Computed values

| Crystal | Functional | Valence offset (film less substrate) [eV] | Conduction offset (film less substrate) [eV] |
|---|---|---|---|
| Fd-3m MgAl2O4(100) on Fd-3m Si(110), fit 3 | r2SCAN+rVV10 with HSE06 band edges | -4.15 | 2.01 |
| MgF2(110) (P42/mnm)/CaF2(111) (Fm-3m) heterojunction, coincidence cell 2 | r2SCAN+rVV10 with HSE06 band edges | -0.776 | -0.637 |
| ZnGeP2(110) (I-42d)/CuGaS2(110) (I-42d) heterojunction | r2SCAN+rVV10 with HSE06 band edges | 0.375 | 0.0590 |
| NaF(100) (Fm-3m)/SrTiO3(100) (Pm-3m) heterojunction | r2SCAN+rVV10 with HSE06 band edges | -2.31 | 3.19 |